Simulation summary

Q: What does one-shot HSE06 on r2SCAN+rVV10 orbitals and geometries give for an isolated HfO2(101) slab of 6 cation layers cleaved from the bulk polar orthorhombic Pmn21 phase (indexed on a 3.4 × 5.1 × 3.8 Å cell, 1×2 cell, with 1 × (O²⁻ added on the positive face and O²⁻ taken off on the negative face) per 52 Å² cell) (remark: not checked against measurements; includes the effect of the field from its faces' net charge; it may have no barrier to the lower form; only metastable)?
A: The surface excess energy per unit area relative to the parent crystal, averaged over both sides is 1.743 J/m² and the total energy relative to the bulk m-phase (P21/c) is 610.2 meV per cation.